Ni3In2Se2 shandite, S-for-Se substitution (S_Se), 1 of 8 replaced by r2SCAN+SOC => energy of substitution -0.5 eV